First-principles data

C5 Nb2 Si3 in I$\bar{4}$m2, #119 (under biaxial strain of -3.6% in the (001) plane) was studied in HSE06, where its electronic density of states near the Fermi level (within about 0.2 eV) equals 0.163 states/eV per atom. Pt1 S2 Se4 Ta2 in P3m1, #156 (using the HfTa$_{2}$S$_{2}$Se$_{4}$ cell parameters) was studied in rev-vdW-DF2, where its electronic density of states near the Fermi level (within about 0.2 eV) equals 0.795 states/eV per atom. Within MS1, chromium gallium carbide MAX phase in P6$_{3}$/mmc, #194 is found to have an electronic density of states near the Fermi level (within about 0.2 eV) of 0.589 states/eV per atom. Pt2Ge3Se5 in R-3m was studied in r2SCAN (remark: doubtful), where its electronic density of states near the Fermi level (within about 0.2 eV) equals 0.416 states/eV per atom. Within r2SCAN, delafossite RhPdO$_{2}$ (under uniaxial strain of -0.8% in the [0001] direction) is found to have an electronic density of states near the Fermi level (within about 0.2 eV) of 0.146 states/eV per atom, a strain energy E$_{s}$ of 0.772 meV/atom and a uniaxial stress σ (positive in tension) of -2.548 GPa. Within MS-B86bl, Zr3SSe3Te2 in P3m1 (+2.4% biaxial strain in the (0001) plane, other dimensions held) is found to have an electronic density of states near the Fermi level (within about 0.2 eV) of 0.150 states/eV per atom. Al1 Ni2 Pd1 in P4/mmm, #123 was studied in LDA (VWN), where its electronic density of states near the Fermi level (within about 0.2 eV) equals 1.092 states/eV per atom, its ⟨v$_{F}$⟩ equals 2.398 10⁵ m/s, its spin polarization ratio near the Fermi energy equals -13.82 % and its maximum site-projected spin moment equals 0.147 μB. Within LDA, a sheet of MoReS4 (+3% biaxial strain in its plane) is found to have an electronic density of states near the Fermi level (within about 0.2 eV) of 0.426 states/eV per atom. Within HSE06, Al3 Ir2 Pd1 Zr3 in P$\bar{6}$2m, #189 (using the Zr$_{3}$Co$_{2}$PdAl$_{3}$ cell parameters) is found to have an electronic density of states near the Fermi level (within about 0.2 eV) of 0.294 states/eV per atom. Fe6 Ga1 Sn1 in P$\bar{6}$m2, #187 was studied in optB88-vdW, where its electronic density of states near the Fermi level (within about 0.2 eV) equals 0.595 states/eV per atom, its spin polarization ratio near the Fermi energy equals -21.00 % and its maximum site-projected spin moment equals 2.294 μB. B2 In1 N5 Sc2 in R3m, #160 (1.5 GPa) was studied in SCAN, where its electronic density of states near the Fermi level (within about 0.2 eV) equals 0.375 states/eV per atom. HfV2N in P4/nmm was studied in PBEsol, where its electronic density of states near the Fermi level (within about 0.2 eV) equals 0.809 states/eV per atom.